DFT results

quartz (silica) (P3₂21), Feᵢ defect, charge +1, spin 3/2, about C2 symmetry, nucleus: Si with 4 O at 1.60 to 1.65 Å, 3.25 Å from the atom with the most spin, mean of 2 alike by PBEsol on HSE06 geometries (remark: the isotropic part lacks core polarization) -> isotropic hyperfine interaction with the ²⁹Si nucleus -0.75 MHz, ²⁹Si anisotropic HFCC A_aniso (A∥ = A_iso + 2A_aniso) -0.43 MHz
the reaction Si2H6* + Cl* → SiH3SiH2* + HCl* on Ni-terminated δ-Ni2Si(100) (axes b < a < c) by optB88-vdW//rev-vdW-DF2 (remark: the same calculation in rev-vdW-DF2 missed its lab check) -> E_TS − E_IS, with the reactants adsorbed separately as the initial state 1.29 eV
a-InGaZnO₄ (low density, 4.75 g/cc), quenched structure 7, no defects by HSE06 ΔSCF on r2SCAN geometries (remark: such values missed their lab check; a learned potential made the glass) -> Δ(ΔBE) vs. crystalline In₂O₃ (mean O 1s BE minus mean In 3d BE) 0.08 eV, average O 1s − Ga 2p core-level binding energy difference minus that of crystalline β-Ga₂O₃ -0.27 eV, Δ(ΔBE) vs. crystalline ZnO (mean O 1s BE minus mean Zn 2p BE) -0.40 eV
an adlayer of CN on Si-terminated Mo5Si3(110), 1.01 nm² cell by rev-vdW-DF2 (remark: not checked against measurements; the surface itself rearranges; at best metastable in rev-vdW-DF2; lies above a mixture of thinner and denser layers in rev-vdW-DF2) -> ΔE_f per adsorbate at θ = 11.9 nm⁻² (ref. CH₄(g), NH₃(g), H₂(g)) 2.98 eV
SiBrCH₃ surface species on an WSi₂(112) slab (tetragonal, Si-terminated) by rev-vdW-DF2 -> q_Bader(ads) 0.08 e, adsorption-induced work function change at a coverage of one adsorbate per 1.24 nm² 0.01 eV, largest harmonic frequency of the adsorbed species 3026 1/cm
Ni at the Pd site of monolayer PdSe₂ in the pentagonal phase (free-standing) by DFT-HSE06 (remark: a charge is only barely stable; such values missed their lab check) -> (-1/0) defect level above the top of the valence band 2.19 eV, (-1/0) defect level below the bottom of the conduction band 0.03 eV, (0/-1) charge transition level relative to the vacuum level -3.79 eV
aluminum (Al) (Fm3̄m), under (111)[1̄1̄2] shear, all other stress components relaxed by DFT-r2SCAN (remark: past the first instability in r2SCAN) -> shortest interatomic distance d(Al–Al) at the highest stress for pairs that were neighbours before straining 2.67 angstrom, d_max(Al–Al) at peak stress over the neighbour pairs of the undeformed lattice 3.11 angstrom
SiHN(CH₃)₂* → SiN(CH₃)₂* + H* on the Si-terminated tetragonal MoSi₂(112) surface by harmonic transition-state theory on rev-vdW-DF2 (remark: this method missed its lab check on barriers; a lower path, on which other bonds change too, may exist; the barrier may be too low, as DFT didn't follow the whole path) -> common logarithm of the rate constant of the back reaction in s⁻¹ per site, at 300 °C and unit coverages 6.5
the reaction Ta(NH3)Cl2* → Ta(HCl)(NH2)Cl* on N-terminated ε-TaN(10-11) by harmonic transition-state theory on r2SCAN+rVV10//rev-vdW-DF2 (remark: the same calculation in rev-vdW-DF2 missed its lab check on barriers; further bonds break past the saddle) -> log10(k_1/s⁻¹), forward step, T = 200 °C -6.9, log10(k_1/s⁻¹), forward step, T = 300 °C -3.5, log10(k_1/s⁻¹), forward step, T = 400 °C -1.0, log10 k_r (s⁻¹) for the reverse reaction at 300 °C 6.6
thermal ALD of Mo on Mo(110) from Mo((CH3)3CN)2Cl2, then AlH3(N(CH3)3), doses: 10 Pa for 2 s then 100 Pa for 10 s, with 5 s purges by a mean-field microkinetic model on optB88-vdW//rev-vdW-DF2 (worse than guessing on published processes) (remark: this model missed its lab check; the model has no sink for the precursor's carbon, so any that stays limits growth; no growth of Mo, with solid AlN favoured; that may be false, as this functional puts deposition too far uphill; the co-reactant alone keeps depositing its own metal; not yet steady) -> net growth per cycle of molybdenum at a deposition temperature of 100 °C 0.00 atoms/nm²
the first transition state in the aqueous cleavage of the Y-O bond of YF2(H2O)-OY(OH)2(H2O) (a cluster model of Y2O3) by HCl, 3 further explicit waters, etchant at 1 mol/L, its parts already together, a path on which the metal first binds the new group; at this point: Y-Cl forms by ωB97M-V/SMD//B3LYP-D4 -> Wiberg bond order (WBO) of the yttrium–oxygen bond to the leaving group 0.42, intrinsic atomic orbital partial charge on the central yttrium atom 1.47 e, IAO atomic charge on the departing O atom -0.84 e, bond order (Wiberg) of the nascent Y–Cl bond 0.18
cadmium sulfide (CdS) (F4̄3m), slip by 1/2[110] on (001), interplanar spacing 1.47 Å at the slip plane by DFT-r2SCAN (remark: not checked against measurements) -> unstable stacking energy, atoms relaxed only perpendicular to the fault plane 1232 mJ/m², fractional slip displacement at the energy maximum, relaxed only along the plane normal 0.5, ideal shear strength (atoms relaxed only normal to the slip plane) 10.49 GPa
amorphous HfO2 with 6.7 OH per nm², H2O adsorbed on a full inhibitor layer of (dimethylamino)trimethylsilane (bound by SiMe3(NMe2) + H* → SiC3H9* + C2H7N; 2.5 per nm²), 1.19 nm² cell by transition-state theory on ωB97M-V//r2SCAN+rVV10 (remark: r2SCAN+rVV10 missed its lab check on layers' densities and losses; one patch of a glass that a learned potential made) -> Arrhenius activation energy of molecular desorption at 250 °C 0.92 eV, lg(k_des/s⁻¹), molecular desorption, T = 150 °C 5.6, lg(k_des/s⁻¹), molecular desorption, T = 250 °C 7.7, lg(k_des/s⁻¹), molecular desorption, T = 350 °C 9.1, lg(k_des/s⁻¹), molecular desorption, T = 450 °C 10.1
RuCp2 adsorbed on bare β-Si3N4(0001), coverage 0.67 per nm², intact by CCSD(T)-corrected RPA+rSE//r2SCAN+rVV10 (remark: not checked against measurements; partly dissociated, with a bond stretched by over 18%; the surface is metastable, as it has a lower form) -> E_ad (negative values indicate attraction to the surface) -2.25 eV
gaseous TaF2Cl3, name: trichlorodifluorotantalum by ωB97M-V//ωB97X-D3(BJ) -> Ta 5d character of the added electron's orbital in the geometry-optimised anion 67 %, Cl 3p character of the added electron's orbital in the geometry-optimised anion 24 %, contribution from outside the free atoms' occupied shells to the extra electron's orbital in the optimised anion 8 %, RMS orbital radius of the additional electron in the relaxed negative ion 1.7 angstrom
Ti₅P₃ (Pnma) by RPBE//rev-vdW-DF2 (remark: not checked against measurements) -> free energy of formation from the elements (solid Ti + black phosphorus) at 200 °C, harmonic approximation -1.089 eV/atom, free energy of formation from the elements (solid Ti + black phosphorus) at 300 °C, harmonic approximation -1.084 eV/atom, free energy of formation from the elements (solid Ti + black phosphorus) at 400 °C, harmonic approximation -1.079 eV/atom
wurtzite indium nitride (P6₃mc), F_N defect, q = +2, w/o free-carrier scattering, directional avg. by PBEsol (partly with r2SCAN force constants) + T-matrix and Boltzmann transport (remark: the same calculation in r2SCAN missed its lab check on dopants that give free carriers; the defect's scattering is probably a little low; the host's gap nearly or wholly closes in this functional) -> defect concentration for a 10% reduction in lattice thermal conductivity at 300 K 5.6e+18 per cm³, defect concentration for a 50% reduction in lattice thermal conductivity at 300 K 8.2e+19 per cm³
Σ9 (552)/(-1-12)[1-10] asymmetric tilt grain boundary in CsCl-type RhAl by r2SCAN + Landauer transport (remark: this method missed its lab check on pure metals' clean boundaries) -> area-normalized resistance 3.86 fΩ m², average reflection probability R for electrons incident from the (552) grain 61.5 %, average reflection probability R for electrons incident from the (1̄1̄2) grain 62.5 %, areal Landauer conductance 0.1607 ×10¹⁵ S/m²
single zinc adatom on suspended monolayer TaS₂ (1H polytype) without defects by RPBE on rev-vdW-DF2 geometries (remark: the same calculation in r2SCAN+rVV10 missed its lab check) -> binding energy at the most stable site, relative to the free atom (positive = bound) 0.26 eV, saddle-point energy for passing through, measured from the free-atom limit 3.29 eV
Nb₂B₃ (Cmcm), (110)-oriented single crystal, current in the (110) plane at 90° to [001], completely diffuse boundary scattering at the surfaces by r2SCAN + a Boltzmann size-effect model (remark: not checked against measurements; its bulk resistivity comes from a calculation that missed its lab check) -> ρ_film (5 nm, 295 K) 31.8 uOhm cm, ρ_film (10 nm, 295 K) 24.2 uOhm cm, ρ_film (20 nm, 295 K) 20.2 uOhm cm
2H-tungsten diselenide, Liᵢ defect, atoms exchanged with reservoirs of the pure elements by rev-vdW-DF2 with HSE06 band edges (remark: a lower state may be missing; not checked against measurements) -> defect formation energy at mid-gap -0.53 eV, stable charge state q at midgap E_F 1 e
gaseous AlC9F6H16NO2 in the saturated vapor over solid Al2(C7H10F6NO2)2(Me)4 (C7H10F6NO2 has SMILES COCCNCC([O-])(C(F)(F)F)C(F)(F)F), molecular crystal, sp. gr. P21/c, Z(primitive) = 2, assumed isotypic with the In analogue by r2SCAN+rVV10//rev-vdW-DF2 (remark: the same calculation in rev-vdW-DF2 missed its lab check on differences between like compounds; melting and decomposition are ignored) -> mole fraction at T(P_vap = 1 Torr) 1
Al(N(CH₃)₂)Cl₂ fragment on the aluminum/Sc-terminated Al₃Sc(111) surface by rev-vdW-DF2 (remark: this method missed its lab check on binding energies) -> ΔG_ads (harmonic approximation, 200 °C, 10 Pa) -0.62 eV, ΔG_ads (harmonic approximation, 300 °C, 10 Pa) -0.33 eV, ΔG_ads (harmonic approximation, 400 °C, 10 Pa) -0.05 eV
CHCHCHCHCHO* → CHCHCHCCHO* + H* on Cu(111) by optB88-vdW//rev-vdW-DF2 (remark: not checked against measurements) -> energy change of the surface reaction, each species adsorbed on its own 0.50 eV